[r²SCAN] LaAgSb2 (P4/nmm), (102) surface: specific surface energy = 0.72 J/m²
[r²SCAN] ZrTa2C3 (P-3m1): formation enthalpy = -0.82 eV per atom
[r²SCAN] Ti2CO (I4_1/amd): formation enthalpy = -1.93 eV per atom
[HSE] HoOsGeH (P4/nmm) (remark: 4f moments left out): magnetic moment per atom = 0.00 μB/atom
[r²SCAN] orthorhombic perovskite lanthanum gallate(121) surface: semi-local DFT electron affinity (EA) = 2.33 eV, IE (semilocal DFT) = 6.75 eV
[r²SCAN] Ta4V9 (R-3m): elastic shear modulus = 50 GPa, tensile modulus = 139 GPa
[r²SCAN] Y5Mg24 (I-43m), (110) surface (remark: on (110), next to Y): kinetic barrier to dissociation of surface-bound CH4 with the r2SCAN meta-GGA = 0.96 eV, r2SCAN activation energy for CH4 dissociation from the gas phase = 0.729 eV, transition-state (TS) energy for CH4 splitting at the r2SCAN level = 0.73 eV
[r²SCAN] WMn16Rh15Si16 (Cm): elastic shear modulus = 72 GPa, tensile modulus = 187 GPa
[HSE] monoclinic FeAsO4 (P21/c): computed band gap Eg = 4.13 eV
[r²SCAN+rVV10] MoIn3Al8Sb12(32-3) surface (P1): specific surface energy = 0.69 J/m²
[r²SCANh] Ba7CaSn12O32 (Cm): computed E_gap with SO coupling = 3.68 eV, crystallographic density Dx = 5.94 g/cm³, formation energy ΔEcp relative to the most competing phases = 58 meV/atom
[r²SCAN+rVV10] CdI2-type hafnium disulfide(0001) surface: ionisation energy = 6.68 eV
[r²SCAN+rVV10] PSe(10-2) surface (P2_1/c): specific surface energy = 0.15 J/m²
[r²SCAN] SrMg6In2 (P4/mmm), (112) surface (remark: on (112), N next to Mg and Sr, H to In and Sr): kinetic barrier to dissociation of surface-bound NH3 with the r2SCAN meta-GGA = 1.17 eV, r2SCAN activation energy for NH3 dissociation from the gas phase = 0.37 eV, NH3 dissociated-state energy with the fragments next to each other (r2SCAN meta-GGA) = -0.65 eV, transition-state (TS) energy for NH3 splitting at the r2SCAN level = 0.371 eV
[r²SCAN] Ni5Zn2Si (Cmmm): formation enthalpy = -0.31 eV per atom
[RPBE] HfMn6Sn6 (P6/mmm) (remark: on (0001)): Cdl (RPBE) = 16.4 μF/cm², RPBE potential of zero charge U_PZC = -0.40 V